Crystal, Space group, Case, Method, Remark, Result
monoclinic hafnia, "P21/c, No. 14", "C in an interstitial position (C_i), defect charge q = 0, n_def = 1 × 10^20 cm^-3, orientation-averaged", r2SCAN + T-matrix and Boltzmann transport, this method missed its lab check; the host's anharmonic force constants fit less well than usual; its structure depends on the supercell's size, "lattice thermal conductivity at 300 K (with only the defect's force-constant change, as if it had no mass) 11.4 W/(m K)"
"Si-doped m-Hf0.25Zr0.75O2 (P21/c), 6.25 cat% Si", -, "zero pressure, one Zr23Hf7Si2O64 SQS", r²SCAN, -, mean static permittivity (at fixed strain) 18.6; lowest principal static permittivity (at fixed strain) 15.9; middle principal static permittivity (at fixed strain) 19.0; highest principal static permittivity (at fixed strain) 21.0
Q³ α-cristobalite SiO2(101) surface (4.9 SiOH nm⁻²), -, "gain peak (mostly the bend of OH bonded to Al and Si) in the infrared difference spectrum (after less before, reacting groups only, field normal to the surface, 20 cm-1 line width) of the step O-SiMe3* + AlMe3 → O-AlMe2* + SiMe4 (earlier: SiMe3(NMe2) binds at O-H and loses NMe2 as HNMe2), 1.6 nm² surface cell", r2SCAN+rVV10, such values missed their lab check in r2SCAN+rVV10; the product may have lower forms, harmonic wavenumber 1172 cm-1
cubic BAs, F-43m, "Mn on B's site, in its lowest form at each charge", DD-r2SCAN, not checked against measurements, lowest principal value of the elastic dipole (positive if it expands the crystal) (charge 0) 9.0 eV; middle principal value of the elastic dipole (positive if it expands the crystal) (charge 0) 18.2 eV; highest principal value of the elastic dipole (positive if it expands the crystal) (charge 0) 18.2 eV